[r²SCAN0] Be3MgKF9 [R3]: calculated Eg = 11.1 eV
[r2SCAN meta-GGA] Cu2Al3 [P-3m1], (10-10) surface: vacuum work function = 4.5 eV
[r2SCAN meta-GGA] LaLuF6 [Pmc21]: atomic volume = 13 Å3/atom
[r²SCAN+U] BaCoIO6 [P-31c]: magnetic moment = 0.0 μB/atom
[r²SCAN+rVV10] LaSiTe3 [R-3]: atomic volume = 36 Å3/atom
[r2SCAN meta-GGA] CuNiKP2 [P4/nmm]: magnetic moment = 0.0 μB/atom
[r2SCAN meta-GGA] As3P [R3]: atomic volume = 23 Å3/atom
[r²SCAN+U+rVV10] BaCo2O3 [Cmc21]: magnetic moment = 0.0 μB/atom
[DFT-LDA] CoSe [P63/mmc]: formation energy = -0.3 eV/atom; vs observed: formation enthalpy -14.6 kcal/mol (298 K)
[r²SCAN+U] LiCrO(AsO4) [Pc]: formation energy = -1.8 eV/atom
[r²SCAN+U] MnBaO2 [P3121]: calculated smallest valence-to-conduction band separation at the same k-point = 2.16 eV
[r2SCAN meta-GGA] AlInCs2F6 [Fm-3m]: atomic volume = 18 Å3/atom